First-principles data

Q: What does rMS-RPBEl give for YZnRhGe2 [I-4m2]?
A: The DOS within ~0.2 eV of EF is 0.384 states/eV per atom.

Task: estimate the DFT-HSE06 result for a (10-10) film of Ca2RhZn3 (about 9 Å thick (on the ordered crystal's own axes), with Sr for the outermost Ca).
Answer: DOS within ~0.2 eV of EF 0.448 states/eV per atom

Task: estimate the MS1 result for a (100) film of ScHfIr2 (about 9 Å thick ({110} on the underlying cubic axes)).
Answer: DOS within ~0.2 eV of EF 0.597 states/eV per atom

Task: estimate the MS-PBEl result for the (010) facet of Ni3AsS [Pmc2_1] (12.9 Å film).
Answer: DOS within ~0.2 eV of EF 0.738 states/eV per atom

Task: estimate the DFT-HSE06 result for the (11-20) surface of LaIrAs2 [R-3m] (4.1 Å film).
Answer: DOS within ~0.2 eV of EF 0.479 states/eV per atom

Q: What does r2SCAN+D3(BJ)-ATM give for the (100) surface of SrScPd2Al [I-4m2] (8.5 Å film) (remark: doubtful)?
A: The DOS within ~0.2 eV of EF is 0.721 states/eV per atom.

Q: What does DFT-PBEsol give for the (001) facet of HgCd2 [I4/mmm] (8.7 Å film) (remark: doubtful)?
A: The DOS within ~0.2 eV of EF is 0.307 states/eV per atom.

Q: What does DFT-PBEsol give for the (11-20) facet of InGeGaTe3 [P3m1] (8.4 Å film)?
A: The DOS within ~0.2 eV of EF is 0.234 states/eV per atom.

Q: What does v2-sregTM give for the (11-20) surface of Ca4S3 [R-3m] (9.9 Å film)?
A: The DOS within ~0.2 eV of EF is 0.367 states/eV per atom.

Task: estimate the HSEsol result for the (101) facet of SrRuGa [P4/nmm] (15.1 Å film).
Answer: DOS within ~0.2 eV of EF 0.346 states/eV per atom

Q: What does SG4 give for the (11-20) facet of ordered TaW0.5Mo0.5C2 [P3m1] (5.9 Å film)?
A: The DOS within ~0.2 eV of EF is 0.653 states/eV per atom.

Task: estimate the DFT-PBEsol result for PbTe2 [I4/mcm].
Answer: DOS within ~0.2 eV of EF 0.187 states/eV per atom

Task: estimate the BEEF-vdW result for the (110) surface of ScHfIrCo [F-43m] (4.5 Å film).
Answer: DOS within ~0.2 eV of EF 0.799 states/eV per atom, electron spin polarization in an energy window around EF -5.19 % and maximum local spin moment 0.334 μB

Task: estimate the DFT-HSE06 result for Ti2TaGe2 [P4/mbm].
Answer: DOS within ~0.2 eV of EF 0.333 states/eV per atom

Task: estimate the DFT-r2SCAN result for MnNi3Ga2 [P-3m1].
Answer: DOS within ~0.2 eV of EF 0.588 states/eV per atom, electron spin polarization in an energy window around EF -29.29 %, arithmetic mean of the Voigt and Reuss shear moduli 41.68 GPa, VRH Young's modulus 115.2 GPa, second-order elastic constant C11 277.9 GPa and second-order elastic constant C12 129.5 GPa

Task: estimate the DFT-HSE06 result for a (0001) film of Rh2In3 (about 11 Å thick).
Answer: DOS within ~0.2 eV of EF 0.444 states/eV per atom

Q: What does DFT-r2SCAN give for the (11-20) facet of Zr2InN [R-3m] (4.9 Å film)?
A: The DOS within ~0.2 eV of EF is 0.487 states/eV per atom.

Task: estimate the DFT-r2SCAN result for the (010) facet of TiNb2Mo3 [Amm2] (11.4 Å film).
Answer: DOS within ~0.2 eV of EF 1.043 states/eV per atom

Task: estimate the DFT-PBEsol result for the (110) facet of TiTa2C2 [C2/c] (13.3 Å film).
Answer: DOS within ~0.2 eV of EF 0.498 states/eV per atom

Task: estimate the optPBE-vdW result for the (110) facet of Co2PtCu2 [Immm] (4.2 Å film).
Answer: DOS within ~0.2 eV of EF 0.963 states/eV per atom, electron spin polarization in an energy window around EF -62.06 % and maximum local spin moment 1.773 μB

Task: estimate the DFT-PBEsol result for the (001) facet of Sr5Ga2 [C2/c] (8.1 Å film).
Answer: DOS within ~0.2 eV of EF 1.220 states/eV per atom

Q: What does DFT-r2SCAN give for PtAuAg2 [R-3m]?
A: The DOS within ~0.2 eV of EF is 0.328 states/eV per atom and the ⟨vF⟩ is 10.09 10⁵ m/s.

Task: estimate the optB88-vdW result for the (10-10) surface of Ta2Mo2CN [P-3m1] (13.4 Å film).
Answer: DOS within ~0.2 eV of EF 0.708 states/eV per atom

Task: estimate the optB88-vdW result for the (110) facet of Ru3B [Cmcm] (13.3 Å film).
Answer: DOS within ~0.2 eV of EF 0.958 states/eV per atom

Q: What does optPBE-vdW give for the (100) facet of CrB-type YGe (4.2 Å film)?
A: The DOS within ~0.2 eV of EF is 0.637 states/eV per atom.

Task: estimate the HISS result for Ta2Co3Au2 [R-3m] (remark: doubtful: a missing or small moment may come from starting with too little spin, or none).
Answer: DOS within ~0.2 eV of EF 0.371 states/eV per atom

Task: estimate the DFT-PBEsol result for the (110) facet of CoTe2 [C2/m] (10.0 Å film).
Answer: DOS within ~0.2 eV of EF 0.647 states/eV per atom

Task: estimate the DFT-PBEsol result for the (110) facet of L21 HoAu2In (9.8 Å film).
Answer: DOS within ~0.2 eV of EF 1.422 states/eV per atom, electron spin polarization in an energy window around EF -60.66 % and maximum local spin moment 3.569 μB

Q: What does SOGGA give for the (10-10) facet of La6RhSn2 [P-62m] (22.0 Å film)?
A: The DOS within ~0.2 eV of EF is 1.149 states/eV per atom.

Task: estimate the DFT-r2SCAN result for the (001) surface of Au3Ga2Al [Pmmn] (5.2 Å film).
Answer: DOS within ~0.2 eV of EF 0.325 states/eV per atom

Task: estimate the rev-vdW-DF2 result for a two-dimensional crystal of HfZrTaS6 [P312] (2 layers).
Answer: DOS within ~0.2 eV of EF 0.419 states/eV per atom

Q: What does HISS give for the (11-20) facet of HfPdNiAl [P-6m2] (10.4 Å film)?
A: The DOS within ~0.2 eV of EF is 0.384 states/eV per atom.